DFT results

Mg2 Si1 Te4 [I-42m] / vdW-DF / modulus of rigidity (Hill average) 11.00 GPa / polycrystalline Young's modulus (Hill) 28.66 GPa / stiffness matrix element C11 37.87 GPa / stiffness matrix element C12 12.34 GPa / stiffness matrix element C13 21.63 GPa / stiffness matrix element C33 30.57 GPa
Hg2 Mg1 S6 Zn3 [Cm] / DFT-PBEsol / modulus of rigidity (Hill average) 22.30 GPa / polycrystalline Young's modulus (Hill) 60.18 GPa / maximum phonon frequency at Γ (simulation cell) 355.9 cm-1 / energy relative to the composition-weighted average of HgZn2S3 and HgMg2S3 in their R3m forms 4.915 meV per atom / isotropic Poisson ratio (VRH) 0.349 / longitudinal wave speed cL in a polycrystal 4.308 km/s
Ge2 O8 Si1 Sn1 [C2/m] / PET-OMat-S (machine-learned potential) / modulus of rigidity (Hill average) 124.4 GPa / polycrystalline Young's modulus (Hill) 309.1 GPa / isotropic Poisson ratio (VRH) 0.243 / longitudinal wave speed cL in a polycrystal 7.918 km/s / polycrystalline transverse sound velocity 4.615 km/s / ΘD (elastic) 708.5 K
Ba1 Mg1 O6 Se2 [R-3] / SevenNet-0+D3(BJ) (machine-learned potential) / modulus of rigidity (Hill average) 23.76 GPa / polycrystalline Young's modulus (Hill) 62.68 GPa / stiffness matrix element C11 126.9 GPa / stiffness matrix element C12 51.52 GPa / stiffness matrix element C13 30.71 GPa / stiffness matrix element C33 70.30 GPa